Formula	Space group	Case	Functional	Remark	Result	lab value
Hf₄InGaN₂ (hafnium indium gallium nitride)	P6̄m2, hexagonal	S replacing N, 1 in 8	r2SCAN+rVV10	doubtful	substitution energy 2.08 eV	-
Nb₄SbSe₈(001) surface	F4̄3m, cubic	15.8 Å film	optB88-vdW	doubtful: it includes the strain energy of another functional's geometry	E_surf 0.41 J/m²	-
V3B2	P4/mbm	Ir substituting for V (12-fold site), 1 in 18	HSE	-	DOS within ~0.4 eV of E_F 0.298 states/eV per atom	-
intermetallic Co₅Pd₃(112̄0) surface	P3m1, trigonal	3.9 Å film	HISS	doubtful: the run may have ended in a false, metastable or unconverged electronic or spin state	DOS within ~0.2 eV of E_F 0.206 states/eV per atom; spin polarization ratio near the Fermi energy 30.19 %; maximum spin magnetic moment on a single atom 2.340 Bohr magnetons	-
intermetallic BaMgZn₂Ga₂(112̄0) surface	P3̄m1, trigonal	6.6 Å film	HSE12s	-	DOS within ~0.2 eV of E_F 0.289 states/eV per atom	-
Sn₃O₄ (tin oxide)	Pbam, orthorhombic	neutral Sn vacancy defect (6-fold site), 42-atom cell, Sn-rich	LDA	doubtful: it includes the strain energy of another functional's geometry	formation enthalpy 4.42 eV	-
ordered Cd₀.₅Zn₀.₅I₂	P4̄m2, tetragonal	-	DSH	-	theoretical maximum gap around the Fermi energy 4.245 eV; theoretical energy of the lowest unoccupied state relative to the highest occupied state 4.245 eV	-
intermetallic Ag₃Ga₂Al₆	R3̄m, rhombohedral	neutral native Ga interstitial, 44-atom cell	r²SCAN	-	DOS within ~0.4 eV of E_F 0.324 states/eV per atom	-
Zr₃VS₈ (zirconium vanadium sulfide)	R3̄m, rhombohedral	isolated sheet, 1 layer	rVV10	-	total magnetic moment per atom 0.08 μB/atom	-
Bi₃SbTe₂	C2/c, monoclinic	-	BEEF-vdW	-	DOS within ~0.4 eV of E_F 0.598 states/eV per atom	-
ScHfMn4	F-43m	V substituting for Mn, 1 in 16	r²SCAN	doubtful: it includes the strain energy of another functional's geometry	substitution energy -1.53 eV	-
intermetallic Au₂Cu	I4/mmm, tetragonal	Cd replacing Au, 1 in 18	HISS	doubtful: the cells may differ in a second way, such as a distortion that only some of them made, so their differences needn't come from the stated change	DOS within ~0.4 eV of E_F 0.221 states/eV per atom	-
KLaHf₂O₆ (potassium lanthanum hafnium oxide)	C2/m, monoclinic	-	GGA-PBEsol	-	theoretical electronic band gap 3.78 eV	-
Cd₂HgS₂Te(010) surface	Imm2, orthorhombic	12.9 Å film	r²SCAN	-	electron affinity (EA) 4.38 eV	-
γ-TeO₂	-	vanadium replacing Te, 1 in 8	r²SCAN	-	theoretical maximum gap around the Fermi energy 1.324 eV; theoretical energy of the lowest unoccupied state relative to the highest occupied state 1.187 eV	undoped TeO2 (amorphous): optical gap 3.79 eV (bulk glass)
Sr₃PtGa₃Ge₂ (strontium platinum gallium germanide)	P6̄2m, hexagonal	(101̄0) facet, 12.4 Å film	HSE	doubtful: it includes the strain energy of another functional's geometry	E_surf 0.78 J/m²	-
K₃HSe₂O₈	C2/m, monoclinic	-	OFR2	-	E_f -1.27 eV atom⁻¹	-
Na₂MnZrSe₄ (sodium manganese zirconium selenide)	P2/m, monoclinic	neutral Na vacancy defect (site 1 of 2), 32-atom cell	GGA-PBEsol	not the ground state	DOS within ~0.4 eV of E_F 0.237 states/eV per atom; spin polarization ratio near the Fermi energy 63.65 %; M_tot per cell 18.97 Bohr magnetons; maximum spin magnetic moment on a single atom 4.161 Bohr magnetons	-
Co₂B (cobalt boride)	I4/mcm, tetragonal	N replacing B, 1 in 8	GGA-PBEsol	-	DOS within ~0.4 eV of E_F 1.031 states/eV per atom; spin polarization ratio near the Fermi energy -49.82 %; M_tot per cell 15.84 Bohr magnetons; maximum spin magnetic moment on a single atom 1.096 Bohr magnetons	-
Cd₅ZnSTe₅	P3m1, trigonal	neutral Cd vacancy defect (site 4 of 5), 36-atom cell, from the pure elements	PET-OMat-S (machine-learned potential)	-	formation enthalpy 2.46 eV	-
ordered Zr₀.₅Ti₀.₅Te₂	P2/m, monoclinic	In replacing Ti, 1 in 4	r2SCAN+rVV10	-	DOS within ~0.4 eV of E_F 0.318 states/eV per atom	-
TiZn	P4/mmm	-	HSE	-	DOS within ~0.2 eV of E_F 0.693 states/eV per atom; average Fermi velocity 3.387 10⁵ m/s	-
Te₄O₉	R3̄, rhombohedral	Nb replacing Te (6-fold site), 1 in 8	r²SCAN	doubtful	M_tot per cell 0.407 Bohr magnetons; maximum spin magnetic moment on a single atom 0.027 Bohr magnetons	-
Y2PtGa8	P4/mmm	neutral Pt vacancy, 44-atom cell, from the pure elements	r²SCAN	-	formation enthalpy 2.75 eV	-
Hf2TiSiC4	P3m1	(11-20) surface, 6.8 Å film	HSE	-	theoretical E_g^dir 1.490 eV	-
MgRh2Al	P4/mmm	-	GGA-PBEsol	-	atomic volume 13.8 A^3/atom	-
YScO₄ (yttrium scandium oxide)	Cm, monoclinic	(010) facet, 7.1 Å film	HSE	-	mean nearest-neighbour distance 1.865 Å; film thickness (nucleus to nucleus) 5.521 Å; shortest interatomic distance 1.431 Å	-
HfFeGe (hafnium iron germanide)	I4/mmm, tetragonal	(001) facet, 19.7 Å film	r2SCAN+rVV10	-	total magnetic moment per atom 0.83 μB/atom	-
MgB (magnesium boride)	R3̄m, rhombohedral	(112̄0) facet, 6.2 Å film	vdW-DF3-opt1	doubtful	DOS within ~0.2 eV of E_F 0.348 states/eV per atom	-
CaCo₂P₂ (calcium cobalt phosphide)	P4/nmm, tetragonal	(100) facet, 3.8 Å film	BEEF-vdW	-	total magnetic moment per atom 0.21 μB/atom	-
RbZnP (rubidium zinc phosphide)	P6₃/mmc, hexagonal	-	r2SCAN+D4	-	atomic volume 25.8 A^3/atom	-
intermetallic SrPdAu₄	P6̄m2, hexagonal	-	r²SCAN	doubtful	DOS within ~0.4 eV of E_F 0.254 states/eV per atom	-